DFT results

Calculations on Ge7Si3 (space group Imm2, no. 44) with PBE yield a cell volume per atom of 22.8 Å^3/atom. Calculations on a neutral vacant Ga site (Va_Ga) (site 4 of 5) in Ga5AlP3Sb3 (space group P3m1, no. 156) (36-atom supercell, referenced to the pure elements) with PET-OMat-S (machine-learned potential) yield a formation energy of 3.23 eV. With PBEsol, we obtain for the (110) surface of Co (space group Fm-3m) (4.9 Å film) (remark: doubtful) an electronic DOS in a window of about ±0.2 eV centered on the Fermi energy of 3.426 states/eV per atom. Calculations on a B-for-Si substitution (B_Si) (site 2 of 2) in α-Si3N4 (space group P31c, no. 159) (1/12 substitution) with PBE yield a lattice parameter a of 7.751 angstrom, a unit-cell edge length c of 5.582 angstrom, an average of the 4 shortest interatomic distances from the doping site of 1.610 angstrom and a relative variation of the volume per atom of -2.681 %. With MACE-MPA-0 (machine-learned potential), we obtain for a neutral Te-on-Cd antisite (Te_Cd) in CdHgTe2 (space group P3m1, no. 156) (36-atom supercell, referenced to the pure elements) a formation energy of 1.99 eV. With WC, we obtain for a (110) film of CoPt (about 11 Å thick) (remark: doubtful) a spin polarization near E_F of -71.64 %. Calculations on Ca2PbF6 (space group P-3m1, no. 164) with SevenNet-0 (machine-learned potential) yield a cell volume per atom of 15.2 Å^3/atom. Calculations on a neutral Si-on-Ge antisite (site 2 of 5) in SiGe5N8 (space group Pm) (28-atom cell, from the pure elements) with SCAN (remark: doubtful: it includes the strain energy of another functional's geometry) yield a formation energy of -2.70 eV. With HSE06, we obtain for the WZ AlAs(10-10) surface (slab thickness = 3.4 Å) an EA of 2.85 eV. In the lab, AlAs (zincblende, F-43m) shows an electron affinity of 3.5 eV (298 K). With r2SCAN, we obtain for the W4Mo(0001) surface (space group R-3m, no. 166) (slab thickness = 13.6 Å) a surface energy of 3.82 J/m^2. With r²SCAN+rVV10, we obtain for a Cd-for-In substitution (Cd_In) in InAl2P3 (space group I-4m2, no. 119) (1/5 substitution) (remark: doubtful: the moment doesn't fit the electron count, so bands are partly filled on this k-mesh) a theoretical max. energy gap near E_F of 1.696 eV and a theoretical energy of the lowest unoccupied state relative to the highest occupied state of 0.000 eV. Calculations on the ScNbSi2(100) surface (space group Pmn2_1, no. 31) (slab thickness = 9.2 Å) with PBE yield a vacuum work function of 3.71 eV. With PBE+D3(BJ), we obtain for Al3N2As (space group Imm2) an electronic DOS in a window of about ±0.4 eV centered on the Fermi energy of 0.131 states/eV per atom. Calculations on InPb (space group R-3m, no. 166) with PBE yield a cell volume per atom of 30.0 Å^3/atom. With PBEsol, we obtain for NbGeCSi (space group P3m1, no. 156) a cell volume per atom of 16.1 Å^3/atom. With r²SCAN+D3(BJ), we obtain for a Se-for-S substitution (Se_S) (site 4 of 4) in WMo3S8 (space group Pmm2, no. 25) (1/16 substitution) a substitution energy of 0.47 eV.